β-Si3N4 (P63/m), Nb on Si's site, net spin 1 μB at charge 0 and 2 μB at charge -1 by HISS (remark: from an extrapolated curve; such barriers missed their lab check, and real ones can be far lower) => electron capture barrier Eb (classical, CCD, initial charge state q = 0) 0.62 eV